Calculated properties

r²SCAN with HSE06 band edges gives Y3Si5 on InGaAs2(110) (remark: this method failed a lab check: a barrier's change between two contacts on one III–V crystal; this method failed a lab check: a barrier's change between two nitrides or other such compounds on Si or Ge) a ΦBn of 0.06 eV and a ΦBp of 0.45 eV.

r²SCAN predicts that Y substituting for Ti at the TiSi(111)/Si(001) interface (1.12×10¹⁴ per cm²) (remark: an idealized interface; this method failed its lab check) has an electron barrier height of 0.39 eV and a hole barrier height of 0.39 eV.

r²SCAN with HSE06 band edges predicts that TiSi2/Si (001), with Pd segregated at the interface (remark: this method failed its lab check) has a ΦBn of 0.54 eV and a ΦBp of 0.58 eV.

r²SCAN+rVV10 with HSE06 band edges gives the Y (0001)–YF3 (010) (β-YF3 structure) interface a ΦBn of 2.62 eV.

r²SCAN with HSE06 band edges predicts that LuSi/Si (110) (remark: this method failed its lab check) has a ΦBn of 0.34 eV and a ΦBp of 0.78 eV.

r²SCAN+rVV10 with HSE06 band edges gives Pm-3m ThTe (110) on a R3m InGaZnO4 (11-20) substrate (remark: this method failed a lab check: a barrier's change between two metals on one substrate) a ΦBn of -0.20 eV and a ΦBp of 3.19 eV.

r²SCAN with HSE06 band edges predicts that ErBi/InGaAs2 (001) (remark: this method failed its lab check; 4f levels left out) has a ΦBn of -0.55 eV and a ΦBp of 1.07 eV.

r²SCAN+rVV10 with HSE06 band edges predicts that Fm-3m NbN (100) on an I41/amd YPO4 (110) substrate (remark: this method failed a lab check: a barrier's change between two metals on one substrate) has a ΦBn of 2.31 eV and a ΦBp of 5.56 eV.

r²SCAN+rVV10 with HSE06 band edges predicts that R-3m Ti5Al2C3 (0001) on a F-43m AlSb (110) substrate (remark: this method failed a lab check: a barrier's change between two metals on one substrate) has a ΦBn of 0.82 eV and a ΦBp of 0.74 eV.

r²SCAN+rVV10 with HSE06 band edges predicts that I4/mmm Pt2Si (101) on a F-43m AlP (110) substrate (remark: this method failed a lab check: a barrier's change between two metals on one substrate) has a ΦBn of 0.94 eV and a ΦBp of 1.32 eV.

r²SCAN+rVV10 with HSE06 band edges predicts that Ni(111) on LiCl(001) (rock salt structure) has a ΦBn of 3.81 eV.

r²SCAN+rVV10 with HSE06 band edges predicts that Im-3m Ta (100) on a Pnma LaYO3 (100) substrate (remark: this method failed a lab check: a barrier's change between two metals on one substrate) has a ΦBn of 1.89 eV and a ΦBp of 4.46 eV.

r²SCAN with hybrid band edges predicts that a film of Hf2P2O9 on 4H-SiC (remark: a learned potential made the glass; this method failed a lab check: barrier for electrons) has a conduction band offset (CBO, Hf2P2O9 minus 4H-SiC) of 2.711 eV.

r²SCAN with HSE06 band edges gives Y3Si5/Si (111), with Cl segregated at the interface (remark: this method failed its lab check) a ΦBn of 0.45 eV and a ΦBp of 0.67 eV.

r²SCAN+rVV10 with HSE06 band edges gives Fm-3m VH2 (111) on a C2/c Y2MoO6 (110) substrate (remark: this method failed a lab check: a barrier's change between two metals on one substrate) a ΦBn of 0.35 eV and a ΦBp of 2.98 eV.

r²SCAN with HSE06 band edges gives Pd3Sn on Ge(001) (remark: this method failed its lab check) a ΦBn of 0.57 eV and a ΦBp of 0.08 eV.